Simulation summary

La2CoSi3 (space group No. 69) | r²SCAN | Drude plasma frequency: 1.57 eV | root mean square (RMS) electron velocity on the Fermi surface: 2.11 ×10⁵ m/s | ρ·λ: 45.8 ×10⁻¹⁶ Ω m² | lowest free-carrier plasma energy: 1.20 eV | ω_p,max: 1.85 eV | ρλ product along the best axis: 36.5 ×10⁻¹⁶ Ω m²
AgAu5Ga2 (space group No. 71) | r²SCAN | Drude plasma frequency: 6.89 eV | root mean square (RMS) electron velocity on the Fermi surface: 10.5 ×10⁵ m/s | ρ·λ: 11.5 ×10⁻¹⁶ Ω m² | lowest free-carrier plasma energy: 6.09 eV | ω_p,max: 7.38 eV | ρλ product along the best axis: 10.0 ×10⁻¹⁶ Ω m²
MnVS3 (space group No. 11) | r²SCAN | Drude plasma frequency: 1.32 eV | root mean square (RMS) electron velocity on the Fermi surface: 1.97 ×10⁵ m/s | ρ·λ: 58.1 ×10⁻¹⁶ Ω m² | lowest free-carrier plasma energy: 0.69 eV | ω_p,max: 1.87 eV | ρλ product along the best axis: 29.4 ×10⁻¹⁶ Ω m²
Sc2NiCu (space group No. 123) | r²SCAN | Drude plasma frequency: 5.92 eV | root mean square (RMS) electron velocity on the Fermi surface: 5.49 ×10⁵ m/s | ρ·λ: 7.99 ×10⁻¹⁶ Ω m² | lowest free-carrier plasma energy: 5.78 eV | ω_p,max: 5.99 eV | ρλ product along the best axis: 7.81 ×10⁻¹⁶ Ω m²
Y2ZnSn (space group No. 11) | r²SCAN | Drude plasma frequency: 2.78 eV | root mean square (RMS) electron velocity on the Fermi surface: 3.39 ×10⁵ m/s | ρ·λ: 22.9 ×10⁻¹⁶ Ω m² | lowest free-carrier plasma energy: 2.34 eV | ω_p,max: 2.99 eV | ρλ product along the best axis: 20.1 ×10⁻¹⁶ Ω m²
Zr2RhZn (space group No. 123) | r²SCAN | Drude plasma frequency: 4.74 eV | root mean square (RMS) electron velocity on the Fermi surface: 4.74 ×10⁵ m/s | ρ·λ: 11.0 ×10⁻¹⁶ Ω m² | lowest free-carrier plasma energy: 4.44 eV | ω_p,max: 5.30 eV | ρλ product along the best axis: 8.84 ×10⁻¹⁶ Ω m²
ZrInGa2 (space group P4/mmm) | r²SCAN | Drude plasma frequency: 6.65 eV | root mean square (RMS) electron velocity on the Fermi surface: 8.95 ×10⁵ m/s | ρ·λ: 10.7 ×10⁻¹⁶ Ω m² | lowest free-carrier plasma energy: 6.29 eV | ω_p,max: 6.82 eV | ρλ product along the best axis: 10.1 ×10⁻¹⁶ Ω m²
SrCuIn4 (space group Cmcm) | r²SCAN | Drude plasma frequency: 4.91 eV | root mean square (RMS) electron velocity on the Fermi surface: 8.61 ×10⁵ m/s | ρ·λ: 18.9 ×10⁻¹⁶ Ω m² | lowest free-carrier plasma energy: 4.63 eV | ω_p,max: 5.36 eV | ρλ product along the best axis: 17.0 ×10⁻¹⁶ Ω m²
Ba3MgGa4 (space group No. 59) | r²SCAN | Drude plasma frequency: 1.52 eV | root mean square (RMS) electron velocity on the Fermi surface: 2.53 ×10⁵ m/s | ρ·λ: 68.8 ×10⁻¹⁶ Ω m² | lowest free-carrier plasma energy: 0.86 eV | ω_p,max: 1.89 eV | ρλ product along the best axis: 51.6 ×10⁻¹⁶ Ω m²
ZrTi2PdO (space group No. 140) | r²SCAN | Drude plasma frequency: 2.76 eV | root mean square (RMS) electron velocity on the Fermi surface: 2.68 ×10⁵ m/s | ρ·λ: 19.2 ×10⁻¹⁶ Ω m² | lowest free-carrier plasma energy: 2.42 eV | ω_p,max: 3.34 eV | ρλ product along the best axis: 14.6 ×10⁻¹⁶ Ω m²
PtHg (space group P4/mmm) | r²SCAN | Drude plasma frequency: 6.97 eV | root mean square (RMS) electron velocity on the Fermi surface: 11.6 ×10⁵ m/s | ρ·λ: 12.2 ×10⁻¹⁶ Ω m² | lowest free-carrier plasma energy: 6.17 eV | ω_p,max: 8.33 eV | ρλ product along the best axis: 8.82 ×10⁻¹⁶ Ω m²
Ca8Pd5Pt (space group No. 82) | r²SCAN | Drude plasma frequency: 3.11 eV | root mean square (RMS) electron velocity on the Fermi surface: 5.47 ×10⁵ m/s | ρ·λ: 28.6 ×10⁻¹⁶ Ω m²
IrIn6Sb2 (space group No. 189) | r2SCAN+rVV10 | Drude plasma frequency: 4.34 eV | root mean square (RMS) electron velocity on the Fermi surface: 7.30 ×10⁵ m/s | ρ·λ: 19.9 ×10⁻¹⁶ Ω m² | lowest free-carrier plasma energy: 4.28 eV | ω_p,max: 4.47 eV | ρλ product along the best axis: 18.8 ×10⁻¹⁶ Ω m²
Ag2Au4Zn5 (space group No. 10) | r²SCAN | Drude plasma frequency: 6.16 eV | root mean square (RMS) electron velocity on the Fermi surface: 10.0 ×10⁵ m/s | ρ·λ: 14.0 ×10⁻¹⁶ Ω m² | lowest free-carrier plasma energy: 5.29 eV | ω_p,max: 6.61 eV | ρλ product along the best axis: 11.5 ×10⁻¹⁶ Ω m²
Sc4Co2IrCu (space group R-3m) | r²SCAN | Drude plasma frequency: 3.21 eV | root mean square (RMS) electron velocity on the Fermi surface: 3.19 ×10⁵ m/s | ρ·λ: 17.1 ×10⁻¹⁶ Ω m² | lowest free-carrier plasma energy: 3.19 eV | ω_p,max: 3.24 eV | ρλ product along the best axis: 16.7 ×10⁻¹⁶ Ω m²
Er5Ni2In4 (space group No. 55) | r²SCAN | Drude plasma frequency: 3.01 eV | root mean square (RMS) electron velocity on the Fermi surface: 3.61 ×10⁵ m/s | ρ·λ: 21.8 ×10⁻¹⁶ Ω m² | lowest free-carrier plasma energy: 1.75 eV | ω_p,max: 4.23 eV | ρλ product along the best axis: 12.6 ×10⁻¹⁶ Ω m²
Rb2CeThS4 (space group No. 10) | r2SCAN+rVV10 | Drude plasma frequency: 1.49 eV | root mean square (RMS) electron velocity on the Fermi surface: 1.93 ×10⁵ m/s | ρ·λ: 46.3 ×10⁻¹⁶ Ω m² | lowest free-carrier plasma energy: 0.93 eV | ω_p,max: 1.71 eV | ρλ product along the best axis: 34.7 ×10⁻¹⁶ Ω m²
Fe5SiB2 (space group I4/mcm) | r²SCAN | Drude plasma frequency: 3.89 eV | root mean square (RMS) electron velocity on the Fermi surface: 3.35 ×10⁵ m/s | ρ·λ: 13.0 ×10⁻¹⁶ Ω m² | lowest free-carrier plasma energy: 3.81 eV | ω_p,max: 4.04 eV | ρλ product along the best axis: 11.4 ×10⁻¹⁶ Ω m²
SrLa2Ru (space group No. 164) | r²SCAN | Drude plasma frequency: 2.32 eV | root mean square (RMS) electron velocity on the Fermi surface: 3.46 ×10⁵ m/s | ρ·λ: 33.7 ×10⁻¹⁶ Ω m² | lowest free-carrier plasma energy: 2.20 eV | ω_p,max: 2.37 eV | ρλ product along the best axis: 32.4 ×10⁻¹⁶ Ω m²
MnPt3 (space group P63/mmc) | r²SCAN | Drude plasma frequency: 5.58 eV | root mean square (RMS) electron velocity on the Fermi surface: 4.72 ×10⁵ m/s | ρ·λ: 8.32 ×10⁻¹⁶ Ω m² | lowest free-carrier plasma energy: 5.32 eV | ω_p,max: 6.07 eV | ρλ product along the best axis: 6.84 ×10⁻¹⁶ Ω m²
Y2Sc3Pt4 (space group No. 14) | r²SCAN | Drude plasma frequency: 2.20 eV | root mean square (RMS) electron velocity on the Fermi surface: 2.36 ×10⁵ m/s | ρ·λ: 26.6 ×10⁻¹⁶ Ω m² | lowest free-carrier plasma energy: 1.98 eV | ω_p,max: 2.39 eV | ρλ product along the best axis: 24.7 ×10⁻¹⁶ Ω m²
Ca2NiAgN (space group No. 123) | r²SCAN | Drude plasma frequency: 3.25 eV | root mean square (RMS) electron velocity on the Fermi surface: 4.60 ×10⁵ m/s | ρ·λ: 22.6 ×10⁻¹⁶ Ω m² | lowest free-carrier plasma energy: 2.56 eV | ω_p,max: 4.32 eV | ρλ product along the best axis: 14.2 ×10⁻¹⁶ Ω m²
SrCrC (space group No. 129) | r2SCAN+rVV10 | Drude plasma frequency: 2.18 eV | root mean square (RMS) electron velocity on the Fermi surface: 3.09 ×10⁵ m/s | ρ·λ: 33.4 ×10⁻¹⁶ Ω m² | lowest free-carrier plasma energy: 0.68 eV | ω_p,max: 2.63 eV | ρλ product along the best axis: 23.4 ×10⁻¹⁶ Ω m²
SrHgAl (space group No. 44) | r²SCAN | Drude plasma frequency: 3.54 eV | root mean square (RMS) electron velocity on the Fermi surface: 5.53 ×10⁵ m/s | ρ·λ: 24.0 ×10⁻¹⁶ Ω m² | lowest free-carrier plasma energy: 3.28 eV | ω_p,max: 3.89 eV | ρλ product along the best axis: 20.6 ×10⁻¹⁶ Ω m²
ScTe5 (space group Cmcm) | r2SCAN+rVV10 | Drude plasma frequency: 3.74 eV | root mean square (RMS) electron velocity on the Fermi surface: 8.95 ×10⁵ m/s | ρ·λ: 32.7 ×10⁻¹⁶ Ω m² | lowest free-carrier plasma energy: 0.40 eV | ω_p,max: 5.19 eV | ρλ product along the best axis: 16.7 ×10⁻¹⁶ Ω m²
Pd2IrTe2 (space group No. 72) | r²SCAN | Drude plasma frequency: 3.47 eV | root mean square (RMS) electron velocity on the Fermi surface: 5.45 ×10⁵ m/s | ρ·λ: 23.6 ×10⁻¹⁶ Ω m² | lowest free-carrier plasma energy: 3.21 eV | ω_p,max: 3.62 eV | ρλ product along the best axis: 20.6 ×10⁻¹⁶ Ω m²
CaPd6Sn (space group No. 187) | r²SCAN | Drude plasma frequency: 2.94 eV | root mean square (RMS) electron velocity on the Fermi surface: 4.62 ×10⁵ m/s | ρ·λ: 28.9 ×10⁻¹⁶ Ω m² | lowest free-carrier plasma energy: 2.68 eV | ω_p,max: 3.38 eV | ρλ product along the best axis: 21.9 ×10⁻¹⁶ Ω m²
FrHgF5 (space group No. 74) | r²SCAN | Drude plasma frequency: 0.80 eV | root mean square (RMS) electron velocity on the Fermi surface: 1.12 ×10⁵ m/s | ρ·λ: 95.2 ×10⁻¹⁶ Ω m² | lowest free-carrier plasma energy: 0.52 eV | ω_p,max: 1.16 eV | ρλ product along the best axis: 50.2 ×10⁻¹⁶ Ω m²
Hf3TiZn8 (space group P3m1) | r²SCAN | Drude plasma frequency: 2.62 eV | root mean square (RMS) electron velocity on the Fermi surface: 3.55 ×10⁵ m/s | ρ·λ: 26.6 ×10⁻¹⁶ Ω m² | lowest free-carrier plasma energy: 1.67 eV | ω_p,max: 2.99 eV | ρλ product along the best axis: 20.9 ×10⁻¹⁶ Ω m²
Zr3Ni2PdAl3 (space group No. 189) | r²SCAN | Drude plasma frequency: 2.78 eV | root mean square (RMS) electron velocity on the Fermi surface: 3.51 ×10⁵ m/s | ρ·λ: 24.1 ×10⁻¹⁶ Ω m² | lowest free-carrier plasma energy: 1.15 eV | ω_p,max: 4.52 eV | ρλ product along the best axis: 9.46 ×10⁻¹⁶ Ω m²
SrMgPd2Al (space group I-4m2) | r²SCAN | Drude plasma frequency: 5.41 eV | root mean square (RMS) electron velocity on the Fermi surface: 7.69 ×10⁵ m/s | ρ·λ: 13.8 ×10⁻¹⁶ Ω m² | lowest free-carrier plasma energy: 4.83 eV | ω_p,max: 5.67 eV | ρλ product along the best axis: 12.4 ×10⁻¹⁶ Ω m²
Ca3Zn4 (space group No. 63) | r²SCAN | Drude plasma frequency: 3.67 eV | root mean square (RMS) electron velocity on the Fermi surface: 4.65 ×10⁵ m/s | ρ·λ: 18.9 ×10⁻¹⁶ Ω m² | lowest free-carrier plasma energy: 2.09 eV | ω_p,max: 4.60 eV | ρλ product along the best axis: 12.6 ×10⁻¹⁶ Ω m²